DFT results

Calculations on tetragonal Rb₂NaInF₆ (space group #87) with TASK (remark: doubtful) yield a hole effective mass mh* harmonically averaged over directions of 3.950 m_0.
With GGA-PBEsol, we obtain for ZrAgAl (space group P-6m2) a C13 of 85.21 GPa, a C33 of 145.2 GPa, a C44 of 66.07 GPa, a Voigt-Reuss-Hill Poisson ratio ν_VRH of 0.280, an isotropic aggregate VP of 5.388 km/s and an aggregate shear-wave velocity VS of 2.980 km/s.
With HSE06 hybrid DFT, we obtain for trigonal Lu₃Zr₂N₄ (space group #164) (remark: doubtful: it includes the strain energy of another functional's geometry) a ΔHf of -1.64 eV/atom.
Calculations on tetragonal K₂TiH₅ (space group #123) with PET-OMat-S (machine-learned potential) yield a ΔHf of -0.13 eV/atom.
With rigid-ion Morse (force field), we obtain for orthorhombic ZrGeO₄ (space group #65) (+0.8% biaxial strain in the (010) plane) an elastic strain energy of 3.218 meV/atom and an average of the two in-plane principal stresses (tension taken as positive) of 5.720 GPa.
With r2SCAN meta-GGA, we obtain for BaCa4Mg (space group P4/mmm) an average volume per atom of 42.8 Å3/atom.
With GGA-PBEsol, we obtain for orthorhombic InAl₅As₆ (space group #21) a calculated Eg (direct) of 1.403 eV.
With WC, we obtain for monoclinic TiCr₅ (space group #12) an electronic density of states near the Fermi level (within about 0.2 eV) of 0.646 states/eV per atom.
Calculations on orthorhombic NbRuNiCu (space group #47) with GGA-PBEsol (remark: without LO-TO splitting) yield a highest phonon wavenumber at q = 0 (without LO–TO splitting) of 259 cm-1.
Calculations on monoclinic La₂Al₂SeS₃ (space group #6) with PET-OMat-S (machine-learned potential) (remark: doubtful: the cell and its end members may not have kept one structure) yield an alloy formation enthalpy from the Pmn21 parent compounds LaAlSe₂ and LaAlS₂ of 7.279 meV/atom.
With r2SCAN meta-GGA, we obtain for hexagonal Sc₂SbBi (space group #194) (+1.5% biaxial strain in the (0001) plane) a strain perpendicular to the (0001) plane of -1.248 %.
With PET-MAD-S 1.6 (machine-learned potential), we obtain for tetragonal Mg₆SiAl (space group #123) a lowest optical-branch frequency at the BZ center (negative for an imaginary mode) of 134.6 cm-1.